1. rock salt ZnO with Li on 4.17% of the cation sites and Al on 4.17% of the cation sites, stress-free, one quasi-random Zn44Li2Al2O48 cell: r2SCAN meta-GGA (remark: not checked against measurements) lattice constant a 4.251 Å
2. amorphous Hf2Si2O5N2, reaction Hf-O + NH3 → Hf-NH2 + H-O of one molecule with one Hf-O bond, at one 2.02 Å bond picked for a low transition state, with the attacked Hf bonded to 6 O, and the leaving O to 2 Hf at an angle of 104° to the bond: r²SCAN+rVV10 (remark: this method missed its lab check on reaction energies; a learned potential made the glass; other bonds change too; the search is unsure in glasses with a metal; includes a lasting rearrangement of the glass) reaction energy (from the free gas and the empty glass, negative if favourable) -1.05 eV
3. reaction [VO(H2O)5]²⁺ + C3H2O4²⁻ ⇌ [VO(C3H2O4)(H2O)3] + 2 H2O in aqueous solution, ligand, in any protonation state: malonate: LC-ωPBE-D3(BJ)/SMD//B3LYP-D4 with no outer waters (remark: the same calculation in ωB97M-V/SMD missed its lab check; the method's mean absolute error on like measurements is 10.4 log units) log10 of the binding constant at 25 °C 22.9
4. the reaction SiH2F* → SiH2* + F* on Pt(111): harmonic transition-state theory on optB88-vdW//rev-vdW-DF2 (remark: the same calculation in rev-vdW-DF2 missed its lab check on barriers; only an estimate, as no saddle converged; further bonds break past the saddle) log10 of the forward rate constant in s⁻¹ (200 °C) -2.3, log10 of the forward rate constant in s⁻¹ (300 °C) 0.4, log10 of the forward rate constant in s⁻¹ (400 °C) 2.3
5. amorphous In-Zn oxide (In:Zn = 5:1), O atom (bonded to 4 In; 2.82 Å from the defect) at interstitial H (charge -1; as a hydroxyl; nearest metals Zn at 2.6 Å, In at 2.6 Å, In at 2.7 Å, In at 2.8 Å and In at 2.8 Å): LAK on r²SCAN geometries (remark: such values missed their lab check; a learned potential made the glass; it may ionize in a larger cell; metals trap two of the electrons, and in HSE06 such forms are almost never as stable as charge +1; includes a lasting rearrangement of the glass) quadrupole coupling C_Q of ¹⁷O 3.46 MHz
6. amorphous indium gallium zinc oxide with an atomic ratio of In:Ga:Zn = 5:1:6, Zn atom (neighbours O at 1.97, 2.01 and 2.01 Å; H at 1.66 Å; nearest metal Zn at 2.85 Å; 1.66 Å from the defect) at an O vacancy holding two H (charge 0; as two H on metals; the missing O was bonded to 4 Zn; nearest metals Zn at 1.9 Å, Zn at 1.9 Å, Zn at 1.9 Å, Zn at 2.2 Å and Ga at 3.5 Å): r2SCAN meta-GGA (remark: such values missed their lab check; a learned potential made the glass) quadrupole coupling C_Q of ⁶⁷Zn 33.1 MHz, field-gradient asymmetry η 0.32
7. gallium zinc oxide (amorphous, 5 Ga per 1 Zn), Ga atom (bonded to 4 O at 1.82 to 1.87 Å) (the higher in coupling of 2 such), quenched, defect-free, sample ID 5: HSE06 on r²SCAN geometries (remark: such values missed their lab check; a learned potential made the glass) quadrupole coupling C_Q of ⁷¹Ga 20.5 MHz
8. molybdenum phosphide (MoP) in P-6m2, N at a vacancy trap on the Mo sublattice, 3 P and 1 Mo around the nitrogen atom: r2SCAN meta-GGA Bader charge of N -1.87 e, Bader volume of N 11.2 Å³
9. bond scission of adsorbed Zn(C2H5)2Cl that gives Zn(C2H5)2* and Cl* on tungsten (110): harmonic transition-state theory on rev-vdW-DF2 (remark: this method missed its lab check on barriers; a bond is so stretched that an adsorbate may be little more than its pieces; no saddle, as the path falls straight to the products) log10 of the forward rate constant in s⁻¹ (200 °C) 12.8, log10 of the forward rate constant in s⁻¹ (300 °C) 12.7, log10 of the forward rate constant in s⁻¹ (400 °C) 12.7
10. HfO2 in Pca21, La on Hf's site next to Si on Hf's site, charge 0, spin 1/2, about C1 symmetry, nucleus: La with 8 O at 2.32 to 2.90 Å, part of the defect, 4.54 Å from the atom with the most spin: HSE06 hybrid DFT (remark: a lower, rearranged state exists; the electron may be partly the host's own; the isotropic part lacks core polarization) isotropic ¹³⁹La hyperfine coupling a 29.2 MHz, axial ¹³⁹La hyperfine coupling b (A∥ = a + 2b) 9.18 MHz
11. α-cristobalite SiO2(101) surface with 4.9 single silanol groups/nm², reaction O-Ti(OEt)3* + H → O-Ti(OEt)2* + EtOH (ligand's removal by a hydrogen atom; following O-H* + Ti(OEt)4 → O-Ti(OEt)3* + EtOH; the grafted Ti is bonded to one O of the surface), simulation box cross-sectional area: 1.63 nm2: rev-vdW-DF2//r²SCAN+rVV10 (remark: not checked against measurements) adsorption energy before reaction (negative if bound) -0.10 eV, reaction energy (from the separated reactants to the separated products) -0.17 eV, reaction energy (from the separated reactants to the adsorbed products, before desorption) -0.83 eV, desorption energy of the gaseous product 0.67 eV
12. Si dangling bond back-bonded to three Si atoms near the HfO2/Si(001) interface, 0.7 Å into the Si from interface 2, the lower (001) face of Si against HfO2, total charge 0, reaction: Si• + H2O → Si-OH + H: r²SCAN+rVV10 (remark: one path at one site in one model; the bonds that change differ from those named; the released atom ends up bonded, not free; only one step of a longer route, starting from an intermediate; not checked against measurements) energy of the transition state relative to the neutral dangling bond alone and H2O in the gas -0.87 eV, energy of the final state relative to the neutral dangling bond alone and H2O in the gas -2.54 eV